Q: What does r2SCAN give for ordered Hf0.25Zr0.25Ti0.5O2 [P422, #89] (remark: doubtful: the cell and its end members may not have kept one structure)?
A: The HfTiO4–ZrTiO4 mixing energy (P4/nbm endmembers as reference) is 0.441 meV/atom.